Calculated properties

DFT-r2SCAN gives orthorhombic Sc5Bi2As in Pnma an electrons per atom (filled shells, As 4s) of 1.6, a band centre from the Fermi level (filled shells, As 4s) of -11.53 eV, an electrons per atom (filled shells, As 4p) of 4.1 and a band centre from the Fermi level (filled shells, As 4p) of -3.59 eV.
r2SCAN+U predicts that orthorhombic KBaFeO3 in Cmce has an electrons per atom (filled shells, O 2p) of 5.3 and a band centre from the valence band top (filled shells, O 2p) of -1.82 eV.
r2SCAN+U predicts that rhombohedral GdCrF6 in R-3 has an electrons per atom (filled shells, F 2p) of 5.6 and a band centre from the valence band top (filled shells, F 2p) of -3.52 eV.
DFT-r2SCAN predicts that tetragonal MgAg6Ge in P4/mmm has an electrons per atom (filled shells, Ag 4d) of 9.9, a band centre from the Fermi level (filled shells, Ag 4d) of -5.08 eV, an electrons per atom (filled shells, Ge 4s) of 1.8, a band centre from the Fermi level (filled shells, Ge 4s) of -8.28 eV, an electrons per atom (filled shells, Ge 4p) of 3.3 and a band centre from the Fermi level (filled shells, Ge 4p) of -3.21 eV.